Calculated properties

Formula & Space group & System & Method & Remark & Result \\
\hline
surface-bound SiH2I2 on silicon-terminated NbSi2(10-12) & - & - & rev-vdW-DF2 & this method missed its lab check on binding energies; an adsorbate has partly split; some starts fell apart, so it may be short-lived & harmonic Gibbs free energy of adsorption at 10 Pa and 200 °C -0.27 eV; harmonic Gibbs free energy of adsorption at 10 Pa and 300 °C -0.02 eV; harmonic Gibbs free energy of adsorption at 10 Pa and 400 °C 0.24 eV \\
stack of MoSe2, WSe2 and WSe2 (bottom to top) in AbA BcB CbC stacking & - & stacking notation starts at the bottom, capitals mark anions, common in-plane lattice imposed on the layers & HSE06 on r2SCAN+rVV10 geometries & not checked against measurements & VB edge position at Γ relative to E_vac on the upper side -5.327 eV; VBM weight on layer 1 from the bottom 12 %; VBM weight on layer 2 from the bottom 61 %; VBM weight on layer 3 from the bottom 27 %; K-valley conduction band edge Ec relative to the vacuum level on the upper side -3.825 eV; wavefunction weight on layer 1 from the bottom at the conduction band edge Ec 100 % \\
diamond cubic silicon & - & C(i)–Sn(Si), ground-state structure at each charge state q & r2SCAN & - & (0/−) level relative to the valence band maximum 0.74 eV; pressure coefficient of the (0/-1) charge transition level with respect to the valence band edge -8 meV/GPa; pressure coefficient of the energy separation from the (0/-1) level up to the CBM -10 meV/GPa \\
bare monoclinic HfO2(001) & - & ordered monolayer of the phosphonic acid C2H7O3P (R-PO(OH)2 → RPO3H* + H*, R = ethyl, H* on a surface anion), 3.79 molecules per nm², 1 per cell & r2SCAN+rVV10 on rev-vdW-DF2 geometries & not checked against measurements & per-molecule reaction energy ΔEr (from the uncoated surface and gaseous reactant, ΔEr < 0 favorable) -3.90 eV \\
isolated Rb⁰–Pb⁰ atom pair & - & lowest electronic state obtained, classical binary collision, repulsive part of the potential only, energy in the centre-of-mass frame & scalar-relativistic Hartree-Fock & not checked against measurements & diffusion cross section at 100 eV 5.86 Å²; diffusion cross section at 300 eV 3.61 Å²; diffusion cross section at 1000 eV 2.03 Å²; diffusion cross section at 3000 eV 1.10 Å² \\
tetragonal P42/nmc HfO2 with Ce substituting 6.25% of the cations & - & in-plane lattice fixed to the polar phase's (001) plane at -2% biaxial strain, most stable orientation of this phase, one Hf30Ce2O64 special quasirandom structure & LDA & the same calculation in r2SCAN+rVV10 missed its lab check; functionals disagree widely & direction-averaged clamped-strain static permittivity 45.4; static dielectric constant ε33 along the film normal (fixed strain, 4-fold axis along the normal) 20.0; lowest principal clamped static permittivity ε^S 20.0; middle principal static relative permittivity at fixed strain 54.6; highest principal static relative permittivity at constant strain 61.7 \\
surface reaction SiH_ads → H_ads + Si_ads on the mixed Co–Si termination of CoSi(100) & - & - & rev-vdW-DF2 & not checked against measurements & surface reaction energy ΔE, each adsorbate in its own cell -0.04 eV \\
Ru(tmm)(CO)3 adsorbed on Al-terminated RuAl(100) precovered with 14.9 Al per nm² & - & 1.61 nm² cell, tmm: trimethylenemethane & rev-vdW-DF2 & the surface itself rearranges; an adsorbed state may be short-lived; the layer is metastable & shortest interfacial Ru–Al bond, adsorbate Ru to surface Al 2.45 Å; shortest interfacial C–Al bond, adsorbate C to surface Al 1.98 Å; shortest interfacial O–Al bond, adsorbate O to surface Al 1.86 Å; max. Ru-C bond length (adsorbate) 2.43 Å; longest C–C bond in the adsorbed species 1.50 Å; max. C-O bond length (adsorbate) 1.47 Å \\
quartz (silica) & P3221 & H(i)–V(Si), charge -1, C1 symmetry, local vibrational mode: the 2nd highest of 3, in a phonon gap & RPBE at r2SCAN's lattice & its lab check passed, but had no case like this; may depend on the cell's size and k-points & mode frequency (harmonic) 989 cm⁻¹ \\
silicon carbide & P63mc & glide on (0001) with slip vector 1/3[2-1-10], shuffle set of the 4H polytype, in-plane lattice parameter reduced biaxially by 2% & HSE06 on r2SCAN geometries & not checked against measurements & unstable stacking-fault energy, relaxed only along the normal 4279 mJ/m² \\
clean W(110) & - & reaction [C4H7O]* + Mo(PhEt)2 → [C4H7O]Mo(PhEt)* + PhEt (Mo(PhEt)2 = bis(ethylbenzene)molybdenum) at a full inhibitor layer of butanal (bound by butanal → C4H7O* + ½ H2; 4.0 per nm²), supercell area of 1.48 nm² & r2SCAN+rVV10 & not checked against measurements; a structure isn't fully relaxed; from a constrained structure, not a true saddle & transition-state level, with the zero of energy at the separated reactants 1.35 eV; transition-state energy relative to the adsorbed state 2.16 eV \\
wet-etch step in which aqueous H3O⁺ cleaves the Si-Si bond of the Si cluster model Si(SiH3)2(OH)-SiH3 by acid hydrolysis & - & 3 more waters included explicitly, 1 mol dm⁻³ etchant, proceeds directly with no adduct & r2SCAN-D4/SMD//B3LYP-D4 & this method missed its lab check; the change with temperature is unreliable; probably too high, as the hydronium must stay beside the bond & log10(k_Eyring/s⁻¹) per bond at 80 °C with 1 mol/L etchant -12.3; log10(k_Eyring/s⁻¹) per bond at 160 °C with 1 mol/L etchant -9.7 \\
Si(OEt)4 adsorbed on bare monoclinic ZrO2(-111) & - & coverage 0.75 per nm², intact & r2SCAN+rVV10 & - & adsorption-induced deformation energy of the surface 0.54 eV; adsorbate distortion energy 2.73 eV; adsorbate-surface interaction energy relative to the deformed fragments -6.45 eV; nonlocal dispersion contribution to the adsorption energy -0.90 eV \\
aqueous half-reaction [Co(C2H7NO)(H2O)4]³⁺ + e⁻ ⇌ [Co(C2H7NO)(H2O)4]²⁺ & - & ligand, in any protonation state: ethanolamine & LC-ωPBE-D3(BJ)/SMD//B3LYP-D4 with no outer waters and a literature proton hydration energy & the same calculation in ωB97M-V/SMD missed its lab check; the method's mean absolute error on like measurements is 0.44 V & standard electrode potential vs SHE 2.16 V \\
InGaZnO4 & P2/m & W on In's site next to a vacancy of Ga, Ga and Zn ordered in rows, charge +2, spin 1, on the In site with 6 O at a mean 2.19 Å, about C1 symmetry, nucleus: O with 2 Zn at 1.96 to 1.97 Å and 1 Ga at 2.16 Å, with the most spin & r2SCAN on HSE06 geometries & - & ¹⁷O quadrupole coupling constant -12.6 MHz; Voronoi spin population of the atom 0.793 electrons \\
amorphous TiO2 with 4.1 OH per nm² & - & reaction O-H* + HfI4 → O-HfI3* + HI, 1.46 nm² cell, gas at 10 Pa & transition-state theory on r2SCAN+rVV10 & this method missed its lab check on sticking probabilities; one patch of a glass that a learned potential made & log10(r_net / s⁻¹) per site at 150 °C, competing reactions neglected 4.0; log10(r_net / s⁻¹) per site at 250 °C, competing reactions neglected 3.9; log10(r_net / s⁻¹) per site at 350 °C, competing reactions neglected 3.9; log10(r_net / s⁻¹) per site at 450 °C, competing reactions neglected 3.9 \\
Sb-substituted polar orthorhombic HfO2 with Sb on 18.8% of cation sites and 4.69% of the O sites vacant to compensate it & - & cell relaxed to zero stress, single Hf26Sb6O61 SQS, all units switched together through Pbcm, oxygen penetrating the cation planes & r2SCAN+rVV10 & - & mean anion displacement relative to the cations 0.769 Å; effective charge of an anion over its travel -2.18 e \\
ZnEt2 adsorbed on fluorinated β-Ga2O3(010), with 2.9 terminal F and 8.7 bridging F per nm² & - & coverage 0.73 per nm², intact & rev-vdW-DF2//r2SCAN+rVV10 & not checked against measurements; the surface is metastable, as it has a lower form; at best metastable, as a reacted form is lower in r2SCAN+rVV10; a bond of the surface opens & ΔE_ads (negative means binding) -1.02 eV \\
non-crystalline In–Ga–Zn oxide with [In]:[Ga]:[Zn] = 1:1:4 & - & O atom (bonded to 4 Zn; 2.95 Å from the defect) at interstitial H (charge -1; as a hydroxyl; nearest metals Zn at 2.5 Å, Zn at 2.5 Å, Zn at 2.5 Å, Zn at 2.6 Å and Zn at 3.1 Å) & HSE06 on r2SCAN geometries & such values missed their lab check; a learned potential made the glass; metals trap two of the electrons, and in HSE06 such forms are almost never as stable as charge +1; the sign means little, as η is near 1 & ¹⁷O QCC (C_Q) 3.42 MHz \\
scandium monosilicide & Cmcm & Cl(i) defect & r2SCAN + defect scattering theory & not checked against measurements & Δρ0,avg/c in the dilute limit 33.2 μΩ cm per at.%; dilute-limit defect resistivity per at.% for current along a 51.0 μΩ cm per at.%; residual resistivity increase per at.% of defects along [010], dilute limit 39.5 μΩ cm per at.%; c-axis residual resistivity per atomic percent in the dilute limit 9.22 μΩ cm per at.% \\
Al2O3 on In0.5Ga0.5As(110) & - & Al atom (bonded to 5 O at 1.76 to 2.00 Å; 5.4 Å into the amorphous Al2O3 from the interface) in a stack & HSE06 ΔSCF & atoms' shifts narrowly missed their lab check; one small model of the interface; the alloy is an ordered stand-in; the frozen core made Al's shifts 12% off in test molecules & Al 2p binding energy shift relative to the average inside the amorphous Al2O3 -0.20 eV \\
*SiH4 → *SiH3 + *H on N(CH3)2*-precovered Mo(110), 4.5 N(CH3)2* nm⁻² & - & A = 1.12 nm² & rev-vdW-DF2 & this method missed its lab check on clean surfaces' barriers; the layer rearranges into a higher form than its reference, and a lower one may exist; the clean surface's value is doubtful & ETS(covered) − ETS(clean), both relative to the gas phase 1.59 eV \\
gas-phase dissociative ionization e⁻ + Fe(CO)4(CNMe) → Fe(CO)4⁺ + CNMe + 2 e⁻ & - & CNMe: methyl isocyanide & ωB97M-V//ωB97X-D3(BJ) & far from the other functionals; the double hybrid and the other functionals disagree; a ground state's spin is unsure & minimum energy thermochemically required for the reaction at 0 K 8.53 eV \\
non-crystalline In–Ga–Zn oxide with [In]:[Ga]:[Zn] = 2:1:2 & - & H atom (neighbours Zn at 1.62 Å (which has 3 O), In at 2.06 Å (4 O); nearest O at 2.48 and 2.49 Å) at interstitial H (charge -1; as H on metal; nearest metals Zn at 1.6 Å, In at 2.1 Å, Zn at 2.5 Å, Ga at 2.5 Å and Zn at 3.2 Å) & LAK on r2SCAN geometries & such values missed their lab check, which had only other elements; a learned potential made the glass; usually not the lowest form at this charge; includes a lasting rearrangement of the glass & C_Q (e²qQ/h) of ²H 0.063 MHz; η (EFG) 0.30 \\
amorphous Si3N4 surface with 4.3 NH2 nm⁻² and 4.3 NH nm⁻² & - & reaction NH2* + OctSH → C8H17S* + NH3 (OctSH = 1-octanethiol), supercell area of 2.33 nm² & HSE06-D3(BJ)//r2SCAN+rVV10 & not checked against measurements; its edge-sharing tetrahedra may be unusually reactive; one patch of a glass that a learned potential made; the slab has a lower form & energy of the adsorbed products relative to the separated reactants -1.16 eV; E(separated products) − E(separated reactants) -0.62 eV; desorption energy of the gaseous by-product 0.54 eV \\
antiparallel bilayer of ZrS2 on GaSe with its upper layer shifted 7/12 of the cell's long diagonal from AbbA AcB stacking & - & sites lettered from the bottom, anions in capitals, strained to a common lattice, AbbA BaC is at 1/3 & r2SCAN+rVV10 & not checked against measurements & E − E(AbbA BaC) -1.54 meV per unit cell; spacing of the atomic planes bounding the van der Waals gap 3.197 Å; potential step ΔV (upper minus lower vacuum) -68.1 mV \\
polar orthorhombic (Pca21) ZrO2 with Y on 6.25% of the cation sites and compensating vacancies on 1.56% of the O sites & - & clamped to the polar phase's (001) plane at -1% biaxial strain, in its own lowest orientation, one quasi-random Zr30Y2O63 cell & r2SCAN & not checked against measurements & computed energy gap (counting any defect levels) 3.81 eV \\
La5Pb3As & P63/mcm & relaxed using the r2SCAN functional & r2SCAN + SOC + Boltzmann transport with a constant mean free path & the same calculation in r2SCAN missed its lab check; its Fermi surface is small, so slight doping could change this greatly; the mean Hall coefficient's sign depends on the scattering that is assumed & single-band carrier concentration at 295 K from the absolute value of the mean RH 0.0315 ×10²² cm⁻³; Hall mobility at 295 K normalized to a 1 nm mean free path 4.64 cm²/Vs \\
Si–Si bond breaking by H3PO4 attack on Si(OH)3-SiH3 in water (cluster model for Si) & - & 3 additional explicit water molecules, 1 M etchant, associative mechanism & ωB97M-V/SMD//B3LYP-D4 & this method missed its lab check; the change with temperature is unreliable & ΔG‡(80 °C, largest rise from reactants or any earlier minimum) 109.6 kJ/mol; log10(k_Eyring/s⁻¹) per bond at 80 °C with 1 mol/L etchant -3.3; ΔG‡(160 °C, largest rise from reactants or any earlier minimum) 126.8 kJ/mol; log10(k_Eyring/s⁻¹) per bond at 160 °C with 1 mol/L etchant -2.3 \\
the aqueous cleavage of the Si-Ge bond of Si(GeH3)(OH)2-GeH3 (a cluster model of SiGe) by two HF & - & 3 further explicit waters, etchant at 1 mol/L, its parts already together, associative path & PBE0-D3(BJ)/SMD//B3LYP-D4 & this method missed its lab check; the change with temperature is unreliable; ωB97M-V's barriers for Ge and SiGe are far above those from measured etch rates & log10 k (Eyring, per bond, k in s⁻¹, 80 °C, 1 M preassociated etchant) 1.2 \\
diamond(111), with one H on each top C atom & - & band of the symmetric Si-C stretch of CH3 bonded to Si (one mode per cell) at the reacting site after the step C-H* + SiMe3(NMe2) → C-SiMe3* + HNMe2, 0.9 nm² cell & PBEsol & not checked against measurements; the product may have lower forms & absolute IR intensity A per cell (E-field perpendicular to the surface) 5.9 km/mol \\
the aqueous reaction HF + Si(NH2)(NHSiH3)3 → SiH3(NH2) + SiF(NH2)(NHSiH3)2 & - & undissociated molecules at 1 mol/L in pure water, no explicit solvent & r2SCAN-D4/SMD//B3LYP-D4 & checked against only a few measurements; the continuum hydrates HF too weakly & ΔG of reaction (25 °C) -86.7 kJ/mol \\